Computed values

Zr2PtPdGa2 (#187), (11-20) slab, film 11.2 angstroms in thickness
functional: r2SCAN+SOC
work function: 4.6 eV

PdNi2InSb (#156), (11-20) slab, film 6.3 angstroms in thickness
functional: GGA-PBEsol
work function: 4.6 eV